Compound; Symmetry; Functional; Result
BaPdO3; C2/m; HSE06; "theoretical least direct gap 3.43 eV; theoretical band gap with spin-orbit coupling 3.20 eV"
LiNbRhIn; F-43m; HSE06; "theoretical least direct gap 1.44 eV; theoretical band gap with spin-orbit coupling 1.09 eV"
MgHg3Se4; I-42m; HSE06; "theoretical least direct gap 0.78 eV; theoretical band gap with spin-orbit coupling 0.66 eV; theoretical least direct gap with spin-orbit coupling 0.66 eV"
Tl3Mg2Cl7; Cmmm; HSE06; "theoretical least direct gap 4.71 eV; theoretical band gap with spin-orbit coupling 4.24 eV; theoretical least direct gap with spin-orbit coupling 4.47 eV"